Task: estimate the HISS+SOC result for orthorhombic Cu2WV (space group Cmmm, orthorhombic).
Answer: N(E) within ~0.2 eV of EF 0.622 states/eV per atom and mean Fermi speed 4.018 10⁵ m/s

Q: What does HISS give for tetragonal Mg5Se2Te3 (space group I-4m2, tetragonal)?
A: The average electron effective mass is 0.22 m0.

Task: estimate the DFT (LDA) result for rhombohedral AlIn3P4 (space group R3m, rhombohedral) (remark: doubtful: it includes the strain energy of another functional's geometry).
Answer: E_form -0.29 eV/atom

Task: estimate the DFT-HSE06 result for rhombohedral Na2BrI (space group R-3m, rhombohedral).
Answer: computed E_gap 4.34 eV

Task: estimate the DFT-PBEsol result for hexagonal SnCuLa3Se7 (space group P63, hexagonal) (+2.4% (0001) biaxial strain, out-of-plane dimension fixed).
Answer: total energy per atom referenced to zero strain 10.99 meV atom⁻¹ and direction-averaged in-plane stress σip (positive for tension) 2.741 GPa

Q: What does MACE-MPA-0 (machine-learned potential) give for rhombohedral NbHfBN (space group R3m, rhombohedral)?
A: The elastic constant C44 is 171.5 GPa, the VRH Poisson's ratio is 0.243, the speed of sound (longitudinal, polycrystalline) is 6.355 km s⁻¹, the aggregate shear-wave velocity VS is 3.702 km s⁻¹ and the θD from the mean sound velocity is 534.0 K.

Q: What does vdW-DF2 give for tetragonal ZnPbCdMgSe4 (space group I-4, tetragonal) (+2% axial strain in the [110] direction)?
A: The mean atomic volume is 31.8 A^3/atom.

Q: What does DFT-HSE06 give for Sr3BAsO3 (space group P63/mmc)?
A: The computed lowest direct bandgap is 2.959 eV.

Q: What does TASK give for rhombohedral AlBAsSb (space group R3m, rhombohedral) (at 2 GPa)?
A: The N(E) within ~0.2 eV of EF is 0.229 states/eV per atom and the mean Fermi speed is 11.62 10⁵ m/s.

Task: estimate the SG4 result for hexagonal Cu2Te (copper(I) telluride) (space group P63/mmc, hexagonal) (remark: without LO-TO splitting).
Answer: highest Γ-point phonon frequency 220 cm^-1

Q: What does PET-MAD-S 1.6 (machine-learned potential) give for trigonal AlB2P3 (space group P3m1, trigonal) (constrained to the AlB2As3 lattice)?
A: The minimum optical phonon frequency ω_min at the Γ point (imaginary modes negative) is 136.0 cm^-1.

Task: estimate the DFT-HSE06 result for orthorhombic FeAg2Br4 (space group Cmmm, orthorhombic).
Answer: lattice parameter a 8.442 angstrom, unit cell dimension b 11.63 angstrom, lattice constant c 3.890 angstrom, calculated density 5.142 g/cc, average nearest-neighbor distance ⟨dNN⟩ 2.729 angstrom and mean bond length at the Ag site for 6-fold coordination 2.894 angstrom

Task: estimate the HSE06+BSE result for cubic potassium zinc fluoride (at 20 GPa).
Answer: binding energy Eb of the lowest-energy direct exciton 1.874 eV, energy of the first bright exciton 8.411 eV and refractive index at 589 nm including excitonic effects 1.568
As measured, KZnF3 (Pm-3m) at ambient pressure has a refractive index of 1.53 (at 589 nm).

Q: What does DFT-r2SCAN give for orthorhombic FeLiCl4 (space group Cmmm, orthorhombic) (remark: doubtful: it relaxed to a cell whose proportions differ from the given one's by over 8%)?
A: The maximum phonon frequency at Γ (simulation cell) is 352.8 cm^-1 and the maximum site-projected spin moment is 4.023 Bohr magnetons.

Q: What does PET-MAD-S 1.6 (machine-learned potential) give for Hg3Zn2S5 (space group Imm2)?
A: The minimum optical phonon frequency ω_min at the Γ point (imaginary modes negative) is 20.28 cm^-1, the directionally averaged lattice thermal conductivity κL at 300 K is 0.673 W/mK and the directionally averaged lattice thermal conductivity at 300 K without isotope scattering is 0.680 W/mK.

Task: estimate the DFT-PBEsol result for tetragonal PdLaAs (space group I41md, tetragonal).
Answer: N(E) within ~0.2 eV of EF 0.477 states/eV per atom, Voigt–Reuss–Hill shear modulus 37.04 GPa, E_Hill 99.45 GPa, elastic constant C11 151.9 GPa, elastic constant C12 75.45 GPa and elastic constant C13 76.91 GPa

Task: estimate the r2SCAN+D3(BJ)-ATM result for rhombohedral NaGeCl3 (space group R3c, rhombohedral) (+2.25% (0001) biaxial strain).
Answer: minimum optical phonon frequency ω_min at the Γ point (imaginary modes negative) 40.37 cm^-1, ε∞ (isotropic average) 2.796, isotropically averaged refractive index n(λ → ∞) 1.672 and birefringence n∥ − n⊥ relative to the optic axis -0.037

Q: What does evGW0@r2SCAN give for tetragonal Al2GaAs3 (space group I-4m2, tetragonal) (at 2 GPa)?
A: The computed lowest direct bandgap is 2.151 eV.

Q: What does r2SCAN+D3(BJ) give for monoclinic Se2S (space group C2, monoclinic) (+0.5% (010) biaxial strain) (remark: doubtful: it relaxed to a cell whose proportions differ from the given one's by over 8%; without LO-TO splitting)?
A: The highest Γ-point phonon frequency is 334 cm^-1.

Task: estimate the r2SCAN+SOC result for monoclinic In3Zn3As2PTe3 (space group Cm, monoclinic).
Answer: average electron effective mass 0.06 m0

Q: What does r2SCAN-L give for YRhCuSi2 (space group I-4m2)?
A: The E_form is -0.76 eV/atom.

Q: What does vdW-DF-C09 give for rhombohedral GaInN2 (space group R-3m, rhombohedral) (at 1.5 GPa)?
A: The mean atomic volume is 11.2 A^3/atom.

Task: estimate the DFT-HSE06 result for cubic TlMgF3 (space group Pm-3m, cubic) (at 2 GPa).
Answer: computed E_gap 5.21 eV

Q: What does DFT-r2SCAN give for monoclinic Al7Pt (space group P2/m, monoclinic)?
A: The mean atomic volume is 15.4 A^3/atom.